When the product complex of the gas-phase protolysis Al(N(CH3)2)3 + N2H4 → Al(N(CH3)2)2(NH2NH) + HN(CH3)2 (singlet) is calculated with ωB97X-D3(BJ), the length of the Al–N bond that is cleaved in the reaction is 2.03 Å, the Mayer bond order of the Al–N bond broken in the reaction is 0.56, the length of the H–N bond that is cleaved in the reaction is 2.47 Å, the Mayer bond order of the H–N bond broken in the reaction is 0.00, the aluminum–nitrogen distance for the bond that the reaction forms is 1.83 Å and the Mayer bond order of the new Al–N bond made by the reaction is 1.05. We ran B3LYP-D4/C-PCM on the TS1 structure for attack of HCl on AlCl₂(H₂O)-NHAl(OH)₂(H₂O) (a molecular model of AlN) leading to Al–N cleavage in water (3 further explicit waters, etchant at 1 mol/L, its parts already together, a path on which the metal first binds the new group; at this point: Al-Cl forms) and found that its length of the Al–N bond to the leaving group is 1.926 Å, its absolute value of the imaginary frequency is 46 cm-1, its Al-Cl distance (forming bond) is 2.660 Å and its entering group–reaction centre–leaving group angle is 83 deg. When the TS1 structure for attack of HCl on AlF₂(H₂O)-NHAl(OH)₂(H₂O) (a molecular model of AlN) leading to Al–N cleavage in water (3 further explicit waters, etchant at 1 mol/L, its parts already together, a path on which the metal first binds the new group; at this point: Al-Cl forms and H transfer) is calculated with B3LYP-D4/C-PCM, the length of the Al–N bond to the leaving group is 1.928 Å, the absolute value of the imaginary frequency is 726 cm-1, the Al-Cl distance (forming bond) is 2.545 Å and the entering group–reaction centre–leaving group angle is 84 deg. When the gas-phase protonolysis Al(CH₃CH(CH₃)O)(CH₃)₂ + N₂H₄ → Al(CH₃CH(CH₃)O)(NH₂NH)(CH₃) + CH₄ is calculated with ωB97X-D3(BJ), the length of the new aluminum–nitrogen bond in the first reaction product is 1.82 Å, the Mayer bond order of the first product's new aluminum–nitrogen bond is 1.41, the Hirshfeld charge q(Al) in the first product is 0.55 e, the length of the newly formed H–C bond in the second product is 1.10 Å and the Mayer bond order between the newly bonded H and C atoms in the second product is 1.00.